When the gas-phase reaction TeCl(OEt) → TeCl + OEt is calculated with PBE0-D3(BJ), the Te-O distance to the leaving ligand in the reactant is 1.931 Å, the total Wiberg-Mayer bond order to the leaving ligand is 0.86, the relaxed force constant of the bond that breaks is 344 N/m, the Bader charge on the leaving ligand in the reactant is -0.53 e and the electronic dissociation energy to unrelaxed fragments is 254 kJ/mol.